Computed values

Li2HOCl (P4mm), sheet, 2 layers by rVV10 -> theoretical lowest direct bandgap 0.281 eV
(010)-oriented monoclinic Ag2CdSiSeTe3 surface (Cm), d_slab = 8.8 Å by DFT-HSE06 -> theoretical lowest direct bandgap 1.641 eV
rock-salt SrS (Fm-3m) by DFT-PBEsol -> theoretical lowest direct bandgap 2.801 eV; vs expt.: smallest direct gap = 4.83 eV (NaCl type, single crystal, 2 K, direct gap at X point)
AlBN2 (P-4m2), (100) surface, 12.6 Å film by vdW-DF3-opt2 -> theoretical lowest direct bandgap 2.514 eV